Computed values

| formula | symmetry | system | functional | remark | result |
|---|---|---|---|---|---|
| CsCl-type LiAu | Pm-3m | no spin | r2SCAN+rVV10 | - | ΔH_f -0.49 eV atom⁻¹ |
| hafnium germanate | No. 141 | - | r2SCAN, quasi-harmonic to first order | - | r2SCAN-calculated average linear thermal expansivity at T = 300 K 2.8 ppm/K; average linear thermal expansion coefficient from 300 to 1000 K calculated with r2SCAN 3.8 ppm/K; average Grüneisen parameter at 300 K (r2SCAN) 0.69; thermal pressure coefficient αK_T at 300 K calculated with r²SCAN 1.78 MPa/K |
| BaMgTaN3 | No. 15 | - | r2SCAN meta-GGA | - | ΔH_f -1.32 eV atom⁻¹ |
| MoBO3 | R-3c | start: HSE06 | DFT (HSE06) | - | E_g (HSE06 starting point for G₀W₀) 3.15 eV |
| TaW2 | I4/mmm | spin-orbit: if heavy | the Boltzmann equation for a metal (on r2SCAN's electron-phonon coupling, with PBEsol's spin-orbit correction) | - | phonon-limited electrical resistivity at 300 K 5.64 μΩ cm; lowest principal value of ρ_e-ph at 300 K from r2SCAN with any correction for spin-orbit interaction 5.25 μΩ cm; resistivity anisotropy ρ_max/ρ_min (r2SCAN, with any spin-orbit correction) 1.26; electron MFP at 300 K (r²SCAN, incl. SOC correction if any) 20.3 nm; Drude momentum relaxation time of electrons at 300 K in r2SCAN, with any spin-orbit coupling correction included 21.5 fs; ρ(300 K) for 8 nm × 8 nm wire (r2SCAN, SOC-corrected where applicable) 19.5 μΩ cm |
| bismuth scandate | No. 161 | - | G₀W₀@r2SCAN, with spin-orbit coupling where it matters, at 300 K | - | hole DOS effective mass (G0W0) 9.63 m_e |
| AcCrO3 | Pm-3m | - | r2SCAN meta-GGA | - | magnetization M 0.00 μ_B/atom |
| Si2TeS3 | No. 5 | temperature: 300 | HSE06 hybrid DFT | - | κ_L along the highest-κ_L direction (BTE, HSE06, 300 K) 9.76 W m-1 K-1; direction-averaged LTC in the isotopically pure limit at 300 K (phonon BTE at the HSE06 level) 8.01 W m-1 K-1; proportion of heat-carrying phonon scattering due to 4-phonon interactions at 300 K (Peierls-Boltzmann equation, HSE06 hybrid functional) 11.5 %; cutoff MFP giving half of the total lattice thermal conductivity at 300 K by the BTE with the HSE06 hybrid functional 59.0 nm; 300 K lattice thermal conductivity (LTC) along a from the Peierls–Boltzmann equation using HSE06 7.39 W m-1 K-1; BTE-calculated LTC along the b axis at 300 K using HSE06 6.33 W m-1 K-1 |
| HgHf3Te6 | No. 160 | - | r2SCAN+rVV10 | with spin-orbit coupling | E_hull (compound itself excluded from the hull) 31 meV per atom |
| Bi2Ge3Te6 | No. 8 | - | r2SCAN+rVV10 | - | magnetization M 0.00 μ_B/atom |
| K8Sr4Hg4BiSb3As4 | No. 6 | - | r2SCAN+rVV10 | - | shear modulus of elasticity 17 GPa; E-modulus 41 GPa |
| LiAg3 | No. 221 | - | r2SCAN meta-GGA | - | ΔH_f -0.11 eV atom⁻¹ |
| SrCd2As2 | No. 164 | - | r2SCAN+rVV10 | - | B_0 55 GPa |
| Ge5P6 | P21/m | - | HSE06 hybrid DFT | - | theoretical smallest direct band-gap energy E_g,dir 1.03 eV; ρ 3.12 g/cm^3; E_hull (compound itself excluded from the hull) 28 meV per atom |
| YB2C | No. 55 | spin-orbit: if heavy | r2SCAN meta-GGA | - | ρ(300 K) for 8 nm × 8 nm wire (r2SCAN, SOC-corrected where applicable) 37.9 μΩ cm |
| 2H-LiTaSe2 | - | temperature: 300, bands: hse06, carriers: holes, doping: 19 | strained cells' levels (r2SCAN, without spin-orbit coupling) | - | deformation potential constant for holes 2.6 eV |